Computed values

crystal, symmetry, system, expt., method, remark, result
CrAg2O2, P-3m1, up-up-down spin configuration, -, DFT (r2SCAN), -, density of states within about 0.4 eV of the Fermi level 0.493 states/eV per atom; spin polarisation near the Fermi level 20.61 %; largest spin moment on one atom 2.716 μB
Mg3S2Se, P6_3mc, external pressure of 2 GPa, -, DFT (LDA), -, volume 22.7 Å³ per atom
PbHgMg4Se4Te2, Cm, (010)-plane biaxial strain: -3%, -, hybrid DFT (HSE06), -, longest distance from Te to its first shell of neighbours 3.122 Å; strain normal to the (010) plane 3.741 %
Zn2Sc2O5, P-3m1, -, -, rev-vdW-DF2, -, mean electron effective mass 0.45 electron masses
Al6Cu3Ir, P3m1, -, -, DFT (r2SCAN), -, lattice constant a 4.154 Å; lattice constant c 9.981 Å; density 6.066 g/cm³; mean distance to the nearest neighbour 2.462 Å
ScTi2VO6, R3, R3 order with 25% unlike pairs, -, PET-OMat-S (machine-learned potential), -, energy relative to the R3 order with 100% unlike pairs -11.08 meV/atom
Sn2Na2O5, C2/m, -, -, DFT (r2SCAN), -, volume 16.1 Å³ per atom
Ni2Co3Fe3, Fmmm, -, -, SevenNet-l3i5 (machine-learned potential), -, volume 11.2 Å³ per atom
SbOCl, P4/nmm, -, "SbOCl (monoclinic, P21/c): formation enthalpy -380 kJ/mol (298 K)", hybrid DFT (HSE06), doubtful: it includes the strain energy of another functional's geometry, formation energy -1.09 eV per atom
Ni2Ge, P6_3/mmc, -, Ni2Ge (Pnma): formation enthalpy -26.3 kcal/mol (298 K), vdW-DF-C09, doubtful: it includes the strain energy of another functional's geometry, formation energy -0.29 eV per atom
SnWS2Se2, P-6m2, -, -, r2SCAN+D3(BJ), -, density 6.776 g/cm³; mean distance to the nearest neighbour 2.561 Å; lattice constant a 3.439 Å; lattice constant c 12.55 Å; mean distance from the Sn site to its 6 nearest neighbours 2.561 Å
BiTaLi6O8, Fmm2, uniaxially strained by -2% along [010], -, GW (G0W0 from PBEsol), -, calculated band gap 4.32 eV
Ti5Se4, I4/m, external pressure of 5 GPa, -, DFT (r2SCAN), -, volume 17.3 Å³ per atom
HgCdMgTe3, C222_1, -, -, PET-MAD-S 1.6+D3(BJ) (machine-learned potential), -, lowest optical phonon at the zone centre (negative if imaginary) 25.26 cm⁻¹
PtPd5, C2/m, -, -, EAM (force field), -, volume 14.6 Å³ per atom
Ga3Co6Fe, P2_1/m, uniaxially strained by +3% along [100], -, MACE-MPA-0 (machine-learned potential), -, "energy relative to the unstrained cell 6.332 meV/atom; uniaxial stress, positive in tension 5.539 GPa"
Fe3C, R-3c, ↑↑ spin arrangement, "Fe3C (Pnma): band gap 0 eV (a metal, no gap)", PBEsol+SOC, -, calculated band gap 0.00 eV
SnZr3TaO10, R3m, -, -, MACE-MPA-0 (machine-learned potential), -, elastic constant C44 112.3 GPa; Poisson's ratio (Hill average) 0.321; longitudinal speed of sound in a polycrystal 6.331 km/s; transverse speed of sound in a polycrystal 3.252 km/s; elastic Debye temperature 480.1 K
Ga3B4N4P3, R3m, -, -, SCAN+rVV10, -, density of states within about 0.4 eV of the Fermi level 0.086 states/eV per atom
Ta3Fe, Pm-3n, -, -, DFT-PBEsol, -, density of states within about 0.2 eV of the Fermi level 0.730 states/eV per atom; shear modulus (Hill average) 99.08 GPa; Young's modulus (Hill average) 260.3 GPa; elastic constant C11 458.9 GPa; elastic constant C12 119.3 GPa; elastic constant C44 67.99 GPa
CoIr3, Pm-3m, -1.2% biaxial strain in the (001) plane, -, r2SCAN+rVV10, -, volume 13.1 Å³ per atom
BaPdSn2, Cmcm, -, -, DFT-PBEsol, -, formation energy -0.75 eV per atom
rhombohedral NbKO3, R3m, (11-20)-plane biaxial strain: -3%, -, DD-RSH-CAM, -, calculated band gap 4.50 eV
AuS, C2/m, -, -, MACE-MPA-0 (machine-learned potential), doubtful: it includes the strain energy of another functional's geometry, energy relative to the P21/c structure -71.80 meV/atom